formula & case & method & remark & result \\
\hline
otherwise clean GaN(10$\bar{1}$0) having one magnesium atom in the nearest like top site not bonded to the site & reaction H* + H* → H2(g) (recombinative desorption) at two bonded surface atoms (Ga-H and N-H), 1.32 nm² supercell & r²SCAN+rVV10 & - & H-H distance at the transition state (a bond that the reaction forms) 0.94 Å; Ga-H distance at the transition state (a bond that the reaction breaks) 1.92 Å; N-H distance at the transition state (a bond that the reaction breaks) 1.53 Å; lower bound on the transition state's imaginary frequency 1192 cm-1 \\
Mo(PF$_{3}$)* → Mo* + PF$_{3}$* step on silicon-terminated Mo$_{5}$Si$_{3}$(110) & - & optB88-vdW//rev-vdW-DF2 & this method puts whole depositions too far uphill; a ligand is bound by another atom than usual & reaction energy (each species adsorbed separately) 0.34 eV \\